Calculated properties

With G0W0@ωB97X-D3(BJ)//ωB97X-D3(BJ), we obtain for gaseous SiF3(Me-amd) (name: (N,N'-dimethylacetamidinato)trifluorosilane) (remark: not checked against measurements) an IE of occupied level 27, numbered from the top with degenerate levels merged of 36.9 eV.